First-principles data

Calculations on ordered AgTa$_{0.5}$Nb$_{0.5}$S$_{3}$ (space group Pmc2$_{1}$) with DFT (PBE) (remark: doubtful) yield an electron effective mass m* of 1.56 mₑ. Calculations on H2HgGeO4 (space group Pmc21) (on the lattice of H2HgSiO4) with SCAN (remark: doubtful: a control may not isolate what it is meant to, or may not be quite as described) yield an electron effective mass m* of 0.27 mₑ. With r²SCAN+D3(BJ), we obtain for InGaSe2 (space group P3m1) (+1.5% biaxial strain in the (0001) plane) an electron effective mass m* of 0.12 mₑ. Calculations on ordered Sn$_{0.5}$Si$_{0.5}$O$_{2}$ (space group P$\bar{4}$2$_{1}$m) with DFT (PBE) yield an electron effective mass m* of 0.26 mₑ. Calculations on tetragonal ZrO$_{2}$ with LAK yield an electron effective mass m* of 0.86 mₑ. Calculations on ordered Ga$_{0.75}$Al$_{0.25}$N (space group P3m1) with DFT-LDA yield an electron effective mass m* of 0.21 mₑ. Calculations on In$_{3}$Al$_{3}$P$_{4}$As$_{2}$ (space group Cm) with DFT (PBE) yield an electron effective mass m* of 0.09 mₑ. With DFT (PBE), we obtain for PbSnO$_{3}$ (space group R32) an electron effective mass m* of 0.55 mₑ. With DFT (r2SCAN), we obtain for n = 2 Ruddlesden–Popper Sr$_{3}$Ti$_{2}$O$_{7}$ an electron effective mass m* of 0.65 mₑ. Calculations on ordered Sc$_{0.25}$In$_{0.75}$N (space group Pm) with DFT (PBEsol) yield an electron effective mass m* of 0.14 mₑ. Calculations on La$_{3}$YO$_{6}$ (space group Pm) (ε$_{biax}$ = -0.5% in the (001) plane) with DFT (r2SCAN) yield an electron effective mass m* of 1.25 mₑ. With DFT (PBE), we obtain for Pb2BiNbO6 (space group Amm2) (+2% uniaxial strain along [001]) (remark: doubtful: the k-points may have missed a band edge, or a crossing of bands) an electron effective mass m* of 0.60 mₑ.